Holes in the valence band of YScW$_{2}$N$_{6}$ (C2/c) was studied in r2SCAN + spin-orbit coupling, where its thermoelectric power at 600 K and a carrier density of 1e+18 cm⁻³ equals 662 μV/K, its thermoelectric power at 600 K and a carrier density of 1e+19 cm⁻³ equals 464 μV/K, its thermoelectric power at 600 K and a carrier density of 1e+20 cm⁻³ equals 272 μV/K and its thermoelectric power at 600 K and a carrier density of 1e+21 cm⁻³ equals 114 μV/K.
Within HSE06 + spin-orbit coupling, HfBe5 (P6/mmm) is found to have an intrinsic a-axis conductivity normalised by the relaxation time τ at room temperature of 330 ×10¹⁸ per Ω m s, an intrinsic a-axis conductivity normalised by the relaxation time τ at 600 K of 330 ×10¹⁸ per Ω m s, an intrinsic a-axis conductivity normalised by the relaxation time τ at 900 K of 330 ×10¹⁸ per Ω m s, an intrinsic σ/τ along c at room temperature of 310 ×10¹⁸ per Ω m s, an intrinsic σ/τ along c at 600 K of 320 ×10¹⁸ per Ω m s and an intrinsic σ/τ along c at 900 K of 320 ×10¹⁸ per Ω m s.
Within r2SCAN+rVV10, GeAsS (Pnna) (at 300 K) is found to have a median free path of the heat carriers of 70 nm, a median speed of heat-carrying phonons of 2.1 km/s and a median τ of heat-carrying phonons of 33 ps.
Ca$_{3}$Sn$_{2}$O$_{7}$ (Cmc2$_{1}$) was studied in DFT (r2SCAN) (remark: signs depend on the cell's orientation), where its optical-phonon contribution to the Pockels tensor element r$_{33}$ equals -0.81 pm/V, its optical-phonon contribution to the Pockels tensor element r$_{42}$ equals 0.16 pm/V, its optical-phonon contribution to the Pockels tensor element r$_{13}$ equals 0.18 pm/V, its optical-phonon contribution to the Pockels tensor element r$_{23}$ equals -0.34 pm/V and its optical-phonon contribution to the Pockels tensor element r$_{51}$ equals 0.14 pm/V.